Calculated properties

- Si vacancy near the SiO₂-covered polar faces of 4H-SiC, 3.2 Å from interface 1 toward the 4H-SiC bulk, Si face (0001) of 4H-SiC in contact with SiO₂, C-coordinated site, CN = 4: HISS (remark: one site in one model; the defect moves or rebonds away from this site; the same calculation in HSE06 missed its lab check) +2/+1 CTL referenced to the 4H-SiC VBM 1.32 eV, +1/-1 CTL referenced to the 4H-SiC VBM 2.01 eV